DFT results

[PBE+D3(BJ)] NbMoS2Se2 (Pm), sheet, 2 layers: mean NN distance = 2.458 Å, thickness excluding van der Waals radii = 9.405 Å, average interlayer spacing = 6.073 Å
[PBEsol] CsCl-type PdIn, (110) facet, 13.8 Å film: mean NN distance = 2.762 Å, slab thickness between the outermost nuclei = 11.75 Å, shortest interatomic distance = 2.700 Å
[LDA] titanium monosulfide (No. 187), (11-20) facet, 9.6 Å film: mean NN distance = 2.398 Å, slab thickness between the outermost nuclei = 8.280 Å, shortest interatomic distance = 2.365 Å
[PBE] titanium aluminide (No. 187), (11-20) facet, 8.6 Å film: mean NN distance = 2.742 Å, slab thickness between the outermost nuclei = 7.087 Å, shortest interatomic distance = 2.712 Å
[PBEsol] cesium graphite (No. 191), (10-10) facet, 12.9 Å film: mean NN distance = 1.624 Å, slab thickness between the outermost nuclei = 13.61 Å, shortest interatomic distance = 1.427 Å
[PBE] sodium thallide, (110) slab, about 8 Å thick, with Pb for the outermost Na: mean NN distance = 3.319 Å, thickness excluding van der Waals radii = 5.885 Å, substituent–host nearest-neighbor distance in the film = 3.300 Å
[PBE] SnGe2Sb6Te12, two-dimensional crystal: mean NN distance = 3.027 Å, thickness excluding van der Waals radii = 11.01 Å, a-axis lattice constant = 7.496 Å, average distance between Ge and its 6 nearest neighbours = 3.034 Å, average distance between Sn and its 6 nearest neighbours = 3.133 Å
[r2SCAN] lithium hexafluorostannate (No. 162), (10-10) facet, 17.5 Å film: mean NN distance = 1.963 Å, slab thickness between the outermost nuclei = 15.60 Å, shortest interatomic distance = 1.875 Å
[PBE] Ni3Te2 (No. 11), (010) facet, 5.7 Å film: mean NN distance = 2.427 Å, slab thickness between the outermost nuclei = 4.424 Å, shortest interatomic distance = 2.341 Å
[PBE+D3(BJ)] ordered GaSe0.5S0.5 (No. 156), two-dimensional crystal, 2 layers: mean NN distance = 2.409 Å, thickness excluding van der Waals radii = 12.47 Å, average interlayer spacing = 7.663 Å
[PBEsol] rhombohedral perovskite LAO, (11-20) facet, 5.4 Å film: mean NN distance = 1.941 Å, slab thickness between the outermost nuclei = 4.611 Å, shortest interatomic distance = 1.812 Å
[PBEsol] Ca2In (Pnma), (010) surface, 8.0 Å film: mean NN distance = 3.198 Å, slab thickness between the outermost nuclei = 5.639 Å, shortest interatomic distance = 3.120 Å
[PBE] In3Ga2AsSb4 (No. 160), (11-20) facet, 9.0 Å film: mean NN distance = 2.694 Å, slab thickness between the outermost nuclei = 7.818 Å, shortest interatomic distance = 2.455 Å
[PBEsol] titanium dioxide (No. 62), (001) facet, 18.0 Å film: mean NN distance = 1.829 Å, slab thickness between the outermost nuclei = 16.73 Å, shortest interatomic distance = 1.769 Å
[PBE] CsTlI2 (No. 164), (10-10) facet, 18.0 Å film: mean NN distance = 3.577 Å, slab thickness between the outermost nuclei = 15.74 Å, shortest interatomic distance = 3.375 Å
[PBE] GaAl2NP2 (No. 119), (100) facet, 3.7 Å film: mean NN distance = 2.076 Å, slab thickness between the outermost nuclei = 4.077 Å, shortest interatomic distance = 1.817 Å
[LDA] B1 lithium fluoride, (001) facet, 13.7 Å film: mean NN distance = 1.942 Å, slab thickness between the outermost nuclei = 11.76 Å, shortest interatomic distance = 1.917 Å
[r2SCAN] rock-salt zinc oxide, (110) facet, 15.1 Å film: mean NN distance = 2.081 Å, slab thickness between the outermost nuclei = 13.49 Å, shortest interatomic distance = 2.027 Å
[PBE+D3(BJ)] Janus SnSSe, two-dimensional crystal, 3 layers: mean NN distance = 2.642 Å, thickness excluding van der Waals radii = 14.96 Å, average interlayer spacing = 5.939 Å
[PBEsol] Si3CGe2 (I-4m2), (100) surface, 3.6 Å film: mean NN distance = 2.087 Å, slab thickness between the outermost nuclei = 5.745 Å, shortest interatomic distance = 1.806 Å
[PBEsol] LaO (Fm-3m), (110) surface, 10.8 Å film: mean NN distance = 2.467 Å, slab thickness between the outermost nuclei = 8.948 Å, shortest interatomic distance = 2.399 Å
[PBE] Cd2ZnS2Se (No. 44), (010) facet, 8.3 Å film: mean NN distance = 2.453 Å, slab thickness between the outermost nuclei = 6.710 Å, shortest interatomic distance = 2.337 Å
[PBEsol] PdRu3 (No. 221), (111) facet, 13.1 Å film: mean NN distance = 2.616 Å, slab thickness between the outermost nuclei = 10.92 Å, shortest interatomic distance = 2.567 Å
[PBEsol] face-centered cubic ruthenium, (111) facet, 10.9 Å film: mean NN distance = 2.600 Å, slab thickness between the outermost nuclei = 8.553 Å, shortest interatomic distance = 2.583 Å